Formula  Case  Functional  Remark  EB(Hf 4f7/2) − EB(substrate Hf 4f7/2) [eV]
surface-fluorinated (-111)-oriented monoclinic HfO2 (fluorine areal density 18.3 nm⁻²)  surface Hf atom (bonded to 3 O, 4 F and H; 2.1 Å below the adsorbate-free surface's top heavy atom) beside intact adsorbed SiH2(NHtBu)2, adsorption density 0.76 nm⁻²  HSE06 ΔSCF on r²SCAN+rVV10 geometries  its lab check passed, but had no case like this; the surface is metastable, as it has a lower form; a bond of the surface opens; less sure, as electrons probably drifted into a level that the hole pulls down; less sure for a transition metal in a compound  0.63